{"formula": "InNi6V", "sg": "No. 123", "case": "neutral nickel antisite on the vanadium site (Ni_V), 32 atoms/cell", "xc": "DFT-r2SCAN", "mean outward shift of the defect site's first shell of neighbours [Å]": 0.003, "largest shift of a host atom [Å]": 0.014}
{"formula": "Pd2Y7S2", "sg": "No. 44", "case": "(010) surface plane, 14.9 Å slab", "xc": "DFT-HSE06", "work function [eV]": 3.61}
{"formula": "α-CaF2", "case": "substitutional zirconium on the calcium site (Zr_Ca), site fraction 1/8", "xc": "DFT-PBEsol", "substitution energy [eV]": 4.50}
{"formula": "AlAu2Mn", "sg": "No. 123", "case": "neutral manganese monovacancy (V_Mn), 32 atoms/cell", "xc": "PBEsol+DMFT", "remark": "not the ground state", "largest lasting moment of a d shell in the paramagnet [μB]": 3.792, "largest instantaneous moment of a d shell [μB]": 3.881}